PBE0-D3(BJ)/SMD//B3LYP-D4 run on acid hydrolysis of the Ga–O bond in the Ga2O3 cluster model GaF2(H2O)-OGa(OH)2(H2O) by aqueous H3O⁺, 3 further explicit waters, etchant at 1 mol/L, hydrolysis (remark: this method missed its lab check; includes the metal's uptake of water; the metal may hold too few waters; forms with a further bridge, which can be much lower, were left out) finished: ΔG of the reactant complex vs. separated reactants (25 °C) = -25.2 kJ mol⁻¹, Gibbs free energy change from the separated reactants to the product complex at 25 °C = -13.3 kJ mol⁻¹
HSE06 hybrid DFT run on interstitial F near the interface of Si4O5N2 on Si(001), 0.6 Å into the amorphous Si4O5N2 from interface 2, bonded to 1 Si at charge +1, bonded to 1 Si at charge -1 (remark: one site in one model; shallow levels aren't counted; includes a wider rearrangement of the stack; its rebonding leaves an atom further out short of a bond) finished: thermodynamically stable charge state with the Fermi level at the Si valence band maximum = 1 e, charge state of lowest formation energy at the Si conduction band minimum = 0.00 e
r²SCAN+rVV10 run on adsorbate-free CoO(100), reaction CoCl2(PMe3)* + 2 H* (on O) → Co vacancy holding 2 H + CoCl2(PMe3)(g) at a top Co atom (originally bonded to 5 O), 1.42 nm² cell (remark: not checked against measurements; a structure isn't fully relaxed; another spin state is close in energy; includes a rearrangement of the surface) finished: E_des of the etch product = 3.24 eV
HSE06 hybrid DFT run on monoclinic HfO2 (space group No. 14), (C_O + Ta_Hf) complex, charge +2, spin 1/2, on the O site with 3 Hf at a mean 2.08 Å, about C1 symmetry, nucleus: Hf with 6 O at 2.06 to 2.24 Å and 1 C at 2.28 Å, 2.28 Å from the atom with the most spin (remark: hardly checked against measurements for such a metal; the isotropic part lacks core polarization) finished: hafnium-177 hyperfine interaction tensor eigenvalue closest to zero = -11.6 MHz, intermediate-magnitude principal value of the ¹⁷⁷Hf hyperfine tensor = -13.7 MHz, hafnium-177 hyperfine interaction tensor eigenvalue farthest from zero = -14.9 MHz
r2SCAN meta-GGA run on amorphous In-Zn mixed oxide with a molar In-to-Zn ratio of 1:1, O atom (bonded to 1 In and 3 Zn; 3.92 Å from the defect) at an O vacancy holding two H (charge +2; as one H on metal and a hydroxyl; the missing O was bonded to 3 In and 1 Zn; nearest metals Zn at 1.8 Å, In at 2.2 Å, In at 2.3 Å, In at 2.8 Å and In at 3.0 Å) (remark: such values missed their lab check; a learned potential made the glass) finished: ¹⁷O quadrupolar coupling constant C_Q = -2.85 MHz, EFG tensor asymmetry = 0.45
binary-encounter-Bethe (BEB) theory on Hartree-Fock orbitals with an ωB97M-V threshold run on gaseous TePh2, name: diphenyltellurium (remark: not checked against measurements) finished: total electron-impact ionization cross section at 8 eV = 0.206 Å², total electron-impact ionization cross section at 10 eV = 1.30 Å², total electron-impact ionization cross section at 12 eV = 3.41 Å², total electron-impact ionization cross section at 15 eV = 6.86 Å², total electron-impact ionization cross section at 20 eV = 13.0 Å², total electron-impact ionization cross section at 30 eV = 21.8 Å²
PBEsol ΔSCF on r²SCAN+rVV10 geometries run on a-InGaZnO4 with OH coverage of 6.9 nm⁻², C atom (bonded to 3 H and N; one of 8 alike) of intact adsorbed Zr(NMe2)4, coverage 0.86 per nm² (remark: not checked against measurements; one small patch, and a learned potential made the glass; the surface is metastable, as it has a lower form; at best metastable, as a reacted form is lower) finished: C 1s core-level binding-energy shift relative to C bonded to 3 H and N in gaseous Zr(NMe2)4, averaged over 8 such atoms = -0.37 eV
DFT (PBEsol) run on cubic Y2O3 (space group Ia-3), In on Y's site next to a vacancy of Y, in the lowest form on its migration path (remark: a rival form or path lies close; not checked against measurements) finished: V_rel (q = -3, EF = VBM) = 9.8 Å3, relaxation volume at charge -3, Fermi level at the bottom of the conduction band = -2.5 Å3
r2SCAN meta-GGA run on trigonal YOF, Au_i defect (remark: the guest may have taken a host atom's site) finished: gold Bader net charge at a total defect charge of -1 = -0.61 e
PBEsol on r²SCAN geometries run on substitutional In on the Ni site in amorphous Ni50Ta50, mean over sites (remark: not checked against measurements; a learned potential made the glass; some hops end in hardly any well; only 1 site gave a value; sites were chosen for an easy hop of the host's atom) finished: migration energy for exchange with a neighbouring Ni vacancy = 2.99 eV
PBEsol on rescaled r²SCAN geometries run on tungsten silicide (WSi2) (space group No. 139), V_Si–F complex (remark: not checked against measurements) finished: log10 of the vacancy concentration per host atom required to trap 50% of the F at 100 °C = -58.4, log10 of the vacancy concentration per host atom required to trap 50% of the F at 400 °C = -32.4, log10 of the vacancy concentration per host atom required to trap 50% of the F at 800 °C = -20.3
r²SCAN+rVV10 run on a Ga dangling bond (backed by three N) near the interface of SiO2 on the polar faces of Al0.25Ga0.75N, 0.6 Å into the Al0.25Ga0.75N from interface 1, the metal face, (0001), of Al0.25Ga0.75N against SiO2, total charge 0, reaction: among the atoms of Ga-H + H2O, a step that breaks Ga-H, Ga-O and O-H and forms Al-O, Ga-O and H-H (remark: one path at one site in one model; a more direct path may be much lower; may include a change elsewhere in the stack; not checked against measurements) finished: relative energy of the transition structure (zero: neutral passivated defect alone + gaseous H2O) = -0.59 eV
ωB97M-V//ωB97X-D3(BJ) run on gas-phase transfer of the allyl ligand from CpNi(allyl) to SiCl(CH3)3, yielding CpNiCl and Si(CH2CHCH2)(CH3)3 (remark: not checked against measurements; DFT didn't confirm the whole path; part of the path wasn't followed, so the barrier may be higher) finished: enthalpy barrier at 298 K for the singlet channel relative to the free reactants = 140.6 kJ mol⁻¹
r²SCAN with HSE06 band edges run on indium aluminum phosphide (InAlP2) (space group No. 115), N_i defect (remark: a lower state may be missing) finished: highest stable charge state = 1 e, lowest stable net charge = -1 e
dielectric-dependent r²SCAN hybrid on r²SCAN geometries run on CdTe (space group F-43m), S on Te's site at the Cd core of the 30° Shockley partial, Burgers vector 1/6⟨112⟩, line along ⟨110⟩, glide plane (111), core structure: glide set, unreconstructed, one defect per 18.5 Å of line (remark: the same calculation in r2SCAN missed its lab check in Si) finished: binding energy to the dislocation in charge state 0 (positive = attractive) = 0.14 eV
HSE06 hybrid DFT run on 4H-SiC, (Mg_Si + Mg_Si) complex, 4H polytype, charge +1, spin 5/2, on the hexagonal site of Si and the quasi-cubic site of Si, about Cs symmetry, nucleus: C with 2 Si at 1.81 to 1.82 Å and 2 Mg at 2.06 to 2.08 Å, with the most spin finished: ¹³C hyperfine tensor eigenvalue with the smallest absolute value = 0.00 MHz, A(¹³C) principal value (second largest in magnitude) = -3.89 MHz, A(¹³C) principal value (largest in magnitude) = 28.1 MHz, core-polarization contribution to the ¹³C isotropic hyperfine coupling constant = -14.6 MHz
binary-encounter-Bethe (BEB) theory on G0W0 levels//ωB97X-D3(BJ) run on gaseous SiCpCl, name: chloro(cyclopentadienyl)silicon (remark: not checked against measurements) finished: position of the maximum in the electron ionisation cross-section = 66 eV
HISS run on alpha-quartz SiO2 (space group P3221), interstitial B, net spin 1 μB at charge +2 and 0 μB at charge +1, in a metastable form at charge +1 (remark: one charge is never the lowest (negative U); such values missed their lab check) finished: lattice relaxation energy in charge state +2, starting from the relaxed structure of charge state +1 = 3.48 eV, lattice relaxation energy in charge state +1, starting from the relaxed structure of charge state +2 = 2.55 eV
ωB97X-D3(BJ) run on transition state of the gas-phase ligand exchange Ti(N(CH3)2)4 + BCl3 → Ti(N(CH3)2)3Cl + BCl2N(CH3)2, singlet path finished: incipient B–N bond distance = 1.47 Å, BO_Mayer(B–N) of the forming bond = 1.06
ωB97X-D3(BJ) run on reaction of SiH3N(CH3)2 with (CH3)3CNH2 to form SiH3NHC(CH3)3 and HN(CH3)2 in the gas phase finished: entropy of reaction at 298 K and 1 bar = -3.0 J/(mol K), zero-point energy difference (products minus reactants) = 0.9 kJ mol⁻¹
r²SCAN+rVV10 run on O2 on β-Si3N4(0001) with 6.0 Si-H and 6.0 NH per nm², coverage 0.67 per nm², intact (remark: at best metastable, as a reacted form is lower in r2SCAN+rVV10; a bond of the surface opens) finished: Bader net charge on the adsorbed molecule or its fragments = -1.71 e, adsorption-induced vacuum level shift = 0.46 eV, absolute value of the Hirshfeld magnetic moment on the adsorbate = 0.00 μB
r²SCAN with semicore states run on amorphous In-Zn oxide (In:Zn = 5:1), O atom (bonded to 3 In and 1 Zn at 2.04 to 2.20 Å), defect-free, quenched sample 5 (remark: such values missed their lab check; a learned potential made the glass) finished: ¹⁷O quadrupolar coupling constant C_Q = 1.73 MHz
LAK with a full core hole on r²SCAN geometries run on amorphous indium gallium zinc oxide with an atomic ratio of In:Ga:Zn = 2:1:1, O atom (of a hydroxyl; neighbours Zn at 2.00 Å (which has 5 O), In at 2.18 Å (6 O), In at 2.25 Å (6 O); H at 1.007 Å; 1.01 Å from the defect) at interstitial H (charge +1; as a hydroxyl; nearest metals Ga at 2.4 Å, In at 2.5 Å, Zn at 2.6 Å, In at 2.6 Å and Zn at 3.0 Å), 1 eV broadening, energy scale calibrated to ZnO's measured peak (remark: not checked against measurements; a learned potential made the glass) finished: oxygen K-shell absorption cross-section σ at the spectrum's only peak = 1.40 Mb
r²SCAN+rVV10 run on bare Si(001)-2×1, reaction GeH3SiH3(g) → GeH2SiH3* + H* (dissociative adsorption) at neighbouring atoms of two dimers in one row (bare Si and bare Si), 2.36 nm² cell finished: TS bond length of the new Ge-Si bond = 3.10 Å, TS bond length of the new H-Si bond = 1.76 Å, TS bond length of the scissile Ge-H bond = 1.72 Å